[r2SCAN] Cr3Si [Fm-3m], +1.6% uniaxial strain along [001] (remark: doubtful): N(E) within ~0.2 eV of EF = 0.661 states/eV per atom, average electron speed at the Fermi level = 2.496 10⁵ m/s, spin polarisation near the Fermi level = -99.98 %, maximum site-projected spin moment = 2.154 Bohr magnetons, ΔE vs. the undeformed cell = 1.683 meV atom⁻¹, uniaxial tensile stress (negative in compression) = 2.425 GPa
[r2SCAN] Pt2CuAg5 [I4/mmm, tetragonal]: volume per atom = 16.0 Å3/atom
[DD-r2SCANH] AgTlI2 [I4/mcm]: theoretical bandgap = 2.77 eV
[r2SCAN] Sc5Al2N7 [R-3m, rhombohedral], biaxial ε∥ = +1.5%, (0001) plane: unit-cell parameter a = 3.147 Å, c-axis length = 52.60 Å, ρ = 4.160 g/cc, mean nearest-neighbour (NN) spacing = 2.193 Å, distance from aluminum to the closest atom in its first coordination shell = 2.136 Å, longest Al–X distance (X = first-shell neighbor) = 2.136 Å
[HSE06] SnGe4C [P3m1, trigonal] (remark: doubtful: it includes the strain energy of another functional's geometry): formation energy per atom = 0.58 eV atom⁻¹
[r2SCAN] Ga2AlAs3 [I-4m2, tetragonal], biaxial ε∥ = +2%, (001) plane (remark: without LO-TO splitting): highest optical phonon frequency at Γ = 369 cm⁻¹
[r2SCAN] Y3TaS7 [Cmcm, orthorhombic] (remark: doubtful): average high-frequency dielectric constant = 8.682, polarization-averaged long-wavelength refractive index = 2.947
[r2SCAN0] Sr2Y2CuAgSe6 [Amm2]: theoretical minimum direct band gap = 3.231 eV
[PET-OMat-S (machine-learned potential)] Al4AsSb3 [P3m1, trigonal]: formation energy per atom = -0.20 eV atom⁻¹
[PET-OMat-S (machine-learned potential)] PtNi2Ga3 [P4/mmm]: volume per atom = 13.4 Å3/atom
[AM05] chalcopyrite AgInS2, uniaxial strain ε = +2% along [100]: theoretical bandgap = 0.43 eV; vs experiment: unstrained AgInS2 (chalcopyrite, I-42d): band gap 1.87 eV (300 K)
[r2SCAN] Hg2GeSiAs4 [I-4], -2% uniaxial strain along [001]: volume per atom = 24.6 Å3/atom